[DD-PBE0 on HSE06 geometries] rutile TiO2 (space group P42/mnm), Os on Ti's site, charge +2, spin 1, about C2h symmetry, nucleus: Ti with 6 O at 1.90 to 2.10 Å, 3.65 Å from the atom with the most spin, mean of 2 alike (remark: hardly checked against measurements for such a metal): isotropic part of the ⁴⁷Ti hyperfine tensor = -1.70 MHz, ⁴⁷Ti anisotropic hyperfine coupling b (A∥ = a + 2b) = -0.30 MHz